r2SCAN+rVV10 predicts that Na$_2$SrPbBr$_6$ in R3 has a distance to the next valence band of 0.48 eV. r2SCAN+rVV10 predicts that NaTl$_2$SbCl$_6$ in P2$_1$/c has a distance to the next valence band of 0.00 eV.